First-principles data

At the SG4 level, Cs6TeSO8F2 (F-43m) (+3% biaxial strain in the (111) plane) shows a calculated minimum vertical band gap of 2.279 eV.
According to r²SCAN-L, BaCuZn2 (Cmcm) (remark: doubtful: the average over energy may be far from the value at the Fermi level itself, and can even change the other way) has a near-Fermi-level density of states (DOS, window half-width ≈ 0.2 eV) of 0.491 states/eV per atom.
At the DFT (r2SCAN) level, Y2NiZn (P21/m) shows an E_f of -0.38 eV per atom.
According to TASK, Hg2Sn2STe3 (Pmmm) has a near-Fermi-level density of states (DOS, window half-width ≈ 0.2 eV) of 0.319 states/eV per atom.
According to TM, InB3N2Sb2 (Pmm2) has a near-Fermi-level density of states (DOS, window half-width ≈ 0.2 eV) of 0.120 states/eV per atom.
According to TASK, SrHfPb2O6 (P4mm) has a conduction-band effective mass of 0.25 m0.
At the hybrid DFT (HSE06) level, LaTlS2 (R-3m) shows an E_f of -1.68 eV per atom.
At the hybrid DFT (HSE06) level, Li8SnPbO8 (Amm2) shows a calculated bandgap of 3.58 eV.